Calculated properties

[PBEsol + SOC] IrBaGe3 in No. 107: a-axis plasma energy = 3.5 eV, Drude plasma energy ħω_p in the c direction = 4.3 eV
[r2SCAN] NiPrGe3 in No. 65: plasma frequency = 3.9 eV, rms electron speed at E_F = 0.66 ×10⁶ m/s, Fermi-level density of states g(E_F) summed over spin = 0.26 per eV per atom, EPC constant λ = 0.43, transport electron-phonon coupling constant = 0.45, phonon energy at which the cumulative transport electron-phonon coupling reaches half its total = 12 meV
[r2SCAN] Pt2YB in No. 180: plasma frequency = 1.6 eV, rms electron speed at E_F = 0.26 ×10⁶ m/s, Fermi-level density of states g(E_F) summed over spin = 0.24 per eV per atom, EPC constant λ = 0.14, transport electron-phonon coupling constant = 0.20, phonon energy at which the cumulative transport electron-phonon coupling reaches half its total = 14 meV
[r2SCAN] Zr3Al2 in P42/mnm: plasma frequency = 2.7 eV, rms electron speed at E_F = 0.22 ×10⁶ m/s, Allen–Dynes logarithmically averaged phonon energy = 12 meV, α²F(ω)/ω-weighted RMS phonon energy = 16 meV, EPC constant λ × second moment of the phonon energy ⟨ω²⟩ = 240 meV², phonon energy ħω where cumulative λ(ω) reaches λ/2 = 12 meV
[PBEsol + SOC] Os2LaSi2 in No. 139: plasma frequency = 4.1 eV, rms electron speed at E_F = 0.48 ×10⁶ m/s, Fermi-level density of states g(E_F) summed over spin = 0.48 per eV per atom, EPC constant λ = 0.29, transport electron-phonon coupling constant = 0.31, phonon energy at which the cumulative transport electron-phonon coupling reaches half its total = 14 meV
[r2SCAN] Ni2BaSi2 in No. 63: a-axis plasma energy = 2.9 eV, plasma frequency along the b axis = 3.4 eV, Drude plasma energy ħω_p in the c direction = 3.3 eV
[PBEsol + SOC] hafnium tin carbide MAX phase: plasma frequency = 4.9 eV, rms electron speed at E_F = 0.64 ×10⁶ m/s, Fermi-level density of states g(E_F) summed over spin = 0.38 per eV per atom, EPC constant λ = 0.34, transport electron-phonon coupling constant = 0.35, phonon energy at which the cumulative transport electron-phonon coupling reaches half its total = 16 meV
[r2SCAN] Cu2Nb in No. 191: plasma frequency = 4.8 eV, rms electron speed at E_F = 0.69 ×10⁶ m/s, Allen–Dynes logarithmically averaged phonon energy = 20 meV, α²F(ω)/ω-weighted RMS phonon energy = 22 meV, EPC constant λ × second moment of the phonon energy ⟨ω²⟩ = 90 meV², phonon energy ħω where cumulative λ(ω) reaches λ/2 = 21 meV
[r2SCAN] Au3SrGe in No. 129: a-axis plasma energy = 4.9 eV, Drude plasma energy ħω_p in the c direction = 5.8 eV
[r2SCAN] DyPdGa in Pnma: a-axis plasma energy = 4.2 eV, plasma frequency along the b axis = 4.2 eV, Drude plasma energy ħω_p in the c direction = 3.2 eV
[r2SCAN] NiSi2P3 in No. 44: a-axis plasma energy = 3.7 eV, plasma frequency along the b axis = 2.0 eV, Drude plasma energy ħω_p in the c direction = 1.9 eV
[PBEsol + SOC] Au6La2Si3 in No. 189: a-axis plasma energy = 2.6 eV, Drude plasma energy ħω_p in the c direction = 3.9 eV